Simulation summary

Q: What does r²SCAN give for Ag2AlF6 (P21/c)?
A: The nearest neighbours (Al–F) is 1.80 Å and the nearest neighbours (Ag–F) is 2.22 Å.

Task: estimate the r²SCAN+rVV10 result for NaAgS5 (P2/c).
Answer: nearest neighbours (S–S) 2.06 Å, nearest neighbours (Ag–S) 2.40 Å and nearest neighbours (Na–S) 2.78 Å

Q: What does r²SCAN+rVV10 give for C12H8CdCl2N2 (C2/c)?
A: The nearest neighbours (H–C) is 1.08 Å, the nearest neighbours (N–C) is 1.32 Å, the nearest neighbours (C–C) is 1.36 Å, the nearest neighbours (N–Cd) is 2.36 Å and the nearest neighbours (Cd–Cl) is 2.57 Å.

Task: estimate the r²SCAN result for Ru2Rh5Pt2 (P-1).
Answer: nearest neighbours (Rh–Rh) 2.63 Å, nearest neighbours (Ru–Rh) 2.66 Å and nearest neighbours (Rh–Pt) 2.68 Å

Q: What does r²SCAN+rVV10 give for Ge3Se2I2 (C2/m)?
A: The nearest neighbours (Ge–Se) is 2.55 Å and the nearest neighbours (Ge–I) is 2.95 Å.

Task: estimate the r²SCAN result for ordered Na0.5Li0.5ZnH3 (C2/c).
Answer: nearest neighbours (Zn–H) 1.60 Å, nearest neighbours (Li–H) 1.89 Å and nearest neighbours (Na–H) 2.18 Å

Task: estimate the r²SCAN result for Hf3Rh2PdAl3 (P-62m).
Answer: nearest neighbours (Pd–Al) 2.54 Å, nearest neighbours (Rh–Al) 2.70 Å and nearest neighbours (Hf–Rh) 2.77 Å

Task: estimate the r²SCAN+U result for Cu7Mn11O24 (C2/m).
Answer: nearest neighbours (Mn–O) 1.89 Å and nearest neighbours (Cu–O) 1.99 Å

Q: What does r²SCAN give for ZnAl7 (Fm-3m)?
A: The nearest neighbours (Al–Al) is 2.81 Å and the nearest neighbours (Zn–Al) is 2.81 Å.

Task: estimate the r²SCAN result for Ca4PtBi (C2/c).
Answer: nearest neighbours (Ca–Pt) 2.95 Å and nearest neighbours (Ca–Bi) 3.31 Å

Task: estimate the r²SCAN result for LaSnF7 (P21/c).
Answer: nearest neighbours (Sn–F) 1.97 Å and nearest neighbours (La–F) 2.32 Å

Task: estimate the r²SCAN result for Ca8Au2Sn (C2/m).
Answer: nearest neighbours (Ca–Au) 2.99 Å and nearest neighbours (Ca–Sn) 3.33 Å

Q: What does r²SCAN+rVV10 give for La3YBi3 (P213)?
A: The nearest neighbours (Y–Bi) is 3.20 Å and the nearest neighbours (La–Bi) is 3.25 Å.

Q: What does r²SCAN give for Ti3Pd2Zn (P4mm)?
A: The nearest neighbours (Pd–Zn) is 2.64 Å, the nearest neighbours (Ti–Pd) is 2.68 Å and the nearest neighbours (Ti–Zn) is 2.73 Å.

Task: estimate the r²SCAN result for SrScAu (P4/nmm).
Answer: nearest neighbours (Sc–Au) 2.80 Å and nearest neighbours (Sr–Au) 3.38 Å

Task: estimate the r²SCAN+rVV10 result for LuAgP2S6 (P-31c).
Answer: nearest neighbours (P–S) 2.03 Å, nearest neighbours (Lu–S) 2.69 Å and nearest neighbours (Ag–S) 2.79 Å